r2SCAN predicts that O_i in a-Ga-Zn-O (Ga:Zn = 5:1) (Fermi level at the conduction band edge, relative to ½O2) (remark: a learned potential made the glass; not checked against measurements, and a related check on crystals missed) has a σ of the defect formation energy E^f over all sampled sites for q = 0 of 0.23 eV and a σ of the defect formation energy E^f over all sampled sites for q = -2 of 0.36 eV.
HSE06 (relaxed in HSE06) predicts that O-vacancy defect in an a-In-Ti-O film composition of In:Ti = 5:1 (atomic) (Fermi level at the conduction band edge, relative to ½O2) (remark: a learned potential made the glass; not checked against measurements; single trapped electrons weren't searched, and may be lower in hybrids; some of its traps are shallow in r2SCAN, and may ionise in a larger cell) has a σ of the defect formation energy E^f over all sampled sites for q = 0 of 0.63 eV.
DD-PBE0 predicts that oxygen vacancy in 3:1:2 amorphous In-Si-Zn oxide (In:Si:Zn cation ratio) (Fermi level at the conduction band edge, relative to ½O2) (remark: a learned potential made the glass; not checked against measurements) has a σ of the defect formation energy E^f over all sampled sites for q = +2 of 0.64 eV.
HSE06 predicts that an O vacancy holding one H in amorphous In-Sb oxide (In:Sb = 5:1) (n-type limit (EF at the CBM), references ½O2 and ½H2) (remark: a learned potential made the glass; not checked against measurements) has a σ of the defect formation energy E^f over all sampled sites for q = +1 of 0.34 eV.
DD-PBE0 gives H_i in a-Sn-Zn-O (Sn:Zn = 1:1) (Fermi level at the conduction band edge, relative to ½H2) (remark: a learned potential made the glass; not checked against measurements; some of its traps are shallow in r2SCAN, and may ionise in a larger cell) a σ of the defect formation energy E^f over all sampled sites for q = -1 of 0.47 eV.
DD-PBE0 gives one F atom replacing one O atom in a-InGaZnO4 cooled at a rate of 270 K ps⁻¹ (n-type limit (EF at the CBM), references ½F2 and ½O2) (remark: a learned potential made the glass; not checked against measurements; some of its traps are shallow in r2SCAN, and may ionise in a larger cell) a σ of the defect formation energy E^f over all sampled sites for q = -1 of 0.51 eV.
r2SCAN gives Cl_O in amorphous In-Ga oxide (In:Ga = 1:5) (n-type limit (EF at the CBM), references ½Cl2 and ½O2) (remark: a learned potential made the glass; not checked against measurements) a σ of the defect formation energy E^f over all sampled sites for q = +1 of 0.55 eV.
HISS gives H_i in a-In-Ge-O (In:Ge = 5:1) (Fermi level at the conduction band edge, relative to ½H2) (remark: a learned potential made the glass; not checked against measurements) a σ of the defect formation energy E^f over all sampled sites for q = +1 of 0.35 eV and a formation energy standard deviation across sites (charge -1, -1 state restricted to the hydride) of 0.29 eV.
DD-PBE0 predicts that H_i in a-In-Si-O (In:Si = 14:1) (Fermi level at the conduction band edge, relative to ½H2) (remark: a learned potential made the glass; not checked against measurements) has a σ of the defect formation energy E^f over all sampled sites for q = +1 of 0.16 eV and a formation energy standard deviation across sites (charge -1, -1 state restricted to the hydride) of 0.30 eV.
HSE06 gives hydrogen-occupied oxygen vacancy (one H) in a-In-Ga-Sn-O, metal atomic ratio In:Ga:Sn = 1:1:1 (n-type limit (EF at the CBM), references ½O2 and ½H2) (remark: a learned potential made the glass; not checked against measurements) a σ of the defect formation energy E^f over all sampled sites for q = +1 of 0.22 eV.
HSE06 predicts that H_i in a-In-Sn-O (In:Sn = 9:1) (Fermi level at the conduction band edge, relative to ½H2) (remark: a learned potential made the glass; not checked against measurements; some of its traps are shallow in r2SCAN, and may ionise in a larger cell) has a σ of the defect formation energy E^f over all sampled sites for q = -1 of 0.54 eV.
r2SCAN predicts that an O vacancy in amorphous In-Sn-Zn oxide (In:Sn:Zn = 4:1:1) (Fermi level at the conduction band minimum, against ½O2) (remark: a learned potential made the glass; not checked against measurements) has a σ of the defect formation energy E^f over all sampled sites for q = +2 of 0.64 eV.
HISS predicts that N_O in amorphous In-Zn oxide (In:Zn = 5:1) (n-type limit (EF at the CBM), references ½N2 and ½O2) (remark: a learned potential made the glass; not checked against measurements, and a related check on crystals missed) has a σ of the defect formation energy E^f over all sampled sites for q = -1 of 0.36 eV.
HISS gives an O vacancy holding one H in amorphous In-Si oxide (In:Si = 5:1) (n-type limit (EF at the CBM), references ½O2 and ½H2) (remark: a learned potential made the glass; not checked against measurements; some of its traps are shallow in r2SCAN, and may ionise in a larger cell; at some sites another trap is over 1 eV lower) a σ of the defect formation energy E^f over all sampled sites for q = -1 of 0.79 eV.
HSE06 gives interstitial F in amorphous Ga-Zn oxide (Ga:Zn = 1:1) (Fermi level at the conduction band minimum, against ½F2) (remark: a learned potential made the glass; not checked against measurements) a σ of the defect formation energy E^f over all sampled sites for q = -1 of 0.31 eV.
HSE06 (relaxed in HSE06) gives O_i in a-In-Ga-O (In:Ga = 1:2) (Fermi level at the conduction band edge, relative to ½O2) (remark: a learned potential made the glass; not checked against measurements, and a related check on crystals missed) a σ of the defect formation energy E^f over all sampled sites for q = -2 of 0.29 eV.